1. fcc thallium: PBEsol + Boltzmann transport with electron-phonon scattering (remark: the same calculation in r2SCAN missed its lab check on Hall coefficients for a constant mean free path; the lattice has imaginary phonons at 295 K in one or more functionals; may not be converged; the phonons aren't converged) low-field Hall coefficient R0 at T = 295 K 0.069 ×10⁻¹⁰ m³/C, phonon-limited Hall mobility μH at 295 K 0.33 cm2/V·s
2. bare bixbyite In2O3(111), reaction In* + Hdmae(g) → In(dmae)* + H* (on O) (dmae = 2-dimethylaminoethoxide) at a top In atom (originally bonded to 5 O), 1.78 nm² cell: HSE06-D3(BJ)//r²SCAN+rVV10 (remark: not checked against measurements) ligand uptake energy (negative = exothermic) -2.34 eV
3. N substituting for the Si atom at a dangling-bond site (three Si back bonds) near the HfO2/Si(001) interface, 0.6 Å inside the Si from interface 1, where its top (001) surface meets HfO2: r²SCAN (remark: one site in one model; not checked against measurements) passivation reaction energy (negative if exothermic) exchanging atoms with N2 molecules and Si (Fermi level at mid-gap of Si) -0.79 eV
4. layered-hexagonal AlN (constrained flat) with O at a 12.5% anion-site fraction and cation vacancies at a 4.17% cation-site fraction for charge balance, fully relaxed Al46N42O6 supercell: r²SCAN (remark: not checked against measurements) total energy relative to the wurtzite structure 191.8 meV per formula unit
5. α-quartz silica, Cu(i)-B(Si) associate, charge +1, spin 1/2, about C1 symmetry, nucleus: O with 1 B at 1.54 Å, 1 Si at 1.66 Å and 1 Cu at 2.00 Å, 2.0 Å from the atom with the most spin: HSE p-orbital spin population in the atom's PAW sphere 0.057 electrons
6. MgO [Fm-3m], interstitial H, charge +1, C3v symmetry, local vibrational mode: the 2nd highest of 2, a bend or wag of H across its bond to O, 2-fold degenerate: r²SCAN mode kinetic energy fraction on the defect H 0.92, largest single-atom fractional contribution to the mode kinetic energy among the 3 Mg neighbors 1.93 Å away from the H of the defect 0.02, mode KE fraction on one Mg at 1.93 Å from defect H (2nd highest of 3 values) 0.02, 3rd largest fractional contribution to the mode kinetic energy among the 3 Mg neighbors 1.93 Å away from the H of the defect 0.02
7. gas-phase reaction Ti(NEtMe)(OMe)3 → Ti(NEtMe)(OMe)2 + OMe: PBE0-D3(BJ) reactant Ti-O distance to the leaving group 1.802 angstrom, total Mayer-Wiberg bond order to the leaving ligand 0.93, inverse compliance constant of the breaking bond 343 N/m, net Bader charge on the leaving group in the reactant -0.60 e, electronic bond dissociation energy without fragment relaxation 450 kJ mol⁻¹
8. bare (111)-oriented silver surface, ordered monolayer of the thiol C18H38S (R-SH → RS* + ½ H2, R = octadecyl): BEEF-vdW on rev-vdW-DF2 geometries (remark: not checked against measurements; without the metal adatoms that real thiolates bind; a small difference, which magnifies errors) grafting energy per additional molecule between grafting densities of 3.97 and 4.63 nm⁻² (negative = favourable) -1.8 eV, grafting energy per additional molecule between grafting densities of 4.63 and 5.56 nm⁻² (negative = favourable) -1.4 eV
9. uncovered GaN (10-10) crystal face, etch step PF3(g) → F (on 1 Ga) + PF2 (on 1 Ga and 1 N) (PF3 breaking its P-F bond), 0.99 nm² surface cell: r²SCAN+rVV10 (remark: the saddle covers only a later part of the step; charges from the smooth valence density) Bader effective charge of the reacting Ga atom at the reaction's saddle point 1.59 e, Bader effective charge of the reacting N atom at the reaction's saddle point -1.84 e, Bader effective charge of the reacting P atom at the reaction's saddle point 2.90 e, Bader effective charge of the reacting F atom at the reaction's saddle point -0.81 e
10. the aqueous equilibrium [Hf(OH)4(H2O)2] + HSO3⁻ + H⁺ ⇌ [Hf(SO3)(OH)2(H2O)3] + H2O, ligand, in any protonation state: sulfite: r²SCAN-D4/SMD//B3LYP-D4 with no outer waters and a literature proton hydration energy (remark: not checked against measurements, and ωB97M-V/SMD's mean absolute error on binding constants is 8.1 log units) log K at 25 °C 9.1
11. gas-phase ion-pair formation e⁻ + WO2(OMe)2 → WO2(OMe)⁻ + OCH3⁺ (rearranged) + e⁻: PBE0-D3(BJ)//ωB97X-D3(BJ) (remark: not checked against measurements) thermodynamic threshold (T = 0 K) 9.93 eV
12. an isolated pair of neutral Xe and Tl atoms, lowest electronic state found, classical scattering by the repulsive part of the potential, by centre-of-mass energy: scalar-relativistic CCSD(T) (remark: not checked against measurements) momentum-transfer cross section at 100 eV 6.34 Å², momentum-transfer cross section at 300 eV 4.08 Å²
13. aqueous half-reaction [VOF3(H2O)2] + H⁺ + e⁻ ⇌ [VF3(OH)(H2O)2]: PBE0-D3(BJ)/SMD//B3LYP-D4 with no outer waters (remark: the same calculation in ωB97M-V/SMD missed its lab check; the method's mean absolute error on like measurements is 0.38 V) standard electrode potential vs SHE 0.84 V
14. Si2H3⁺ formation from gas-phase Si2H4 (e⁻ + Si2H4 → Si2H3⁺ + H + 2e⁻), parent molecule: disilene: r²SCAN-D4//ωB97X-D3(BJ) (remark: not checked against measurements) thermodynamic threshold (T = 0 K) 11.00 eV
15. bare (110)-oriented molybdenum surface, surface Mo atom (bonded to 10 Mo, and to Ru of the adsorbate; 0.1 Å above the adsorbate-free surface's top heavy atom) beside intact adsorbed (2,4-dimethylpentadienyl)(ethylcyclopentadienyl)ruthenium, surface coverage 0.89 nm⁻²: PBEsol ΔSCF on r²SCAN+rVV10 geometries (remark: its lab check passed, but had no case like this; partly dissociated, with a bond stretched by over 18%) binding energy Eb of the molybdenum 3d5/2 level with respect to the Fermi energy after calibration to one experimental line 227.73 eV, XPS chemical shift of Mo 3d5/2 from the substrate component -0.17 eV
16. gaseous ZnMe(GeH3), name: (germyl)(methyl)zinc: binary-encounter-Bethe (BEB) theory on Hartree-Fock orbitals with an ωB97M-V threshold (remark: not checked against measurements) σ_ion (total, electron impact, 10 eV) 0.187 Å², σ_ion (total, electron impact, 12 eV) 0.644 Å², σ_ion (total, electron impact, 15 eV) 2.20 Å², σ_ion (total, electron impact, 20 eV) 4.79 Å², σ_ion (total, electron impact, 30 eV) 8.10 Å², σ_ion (total, electron impact, 50 eV) 10.4 Å²